Compound  Space group  Case  Functional  Result
Bi4 Se5 Te1  C2/m  two-dimensional (2D) nanosheet, 1 layer  PBE+D3(BJ)  cleaving energy 0.41 J m⁻²
Co3 Ir2(001) surface  Immm  6.5 Å film  BLYP  net spin moment 1.26 μB/atom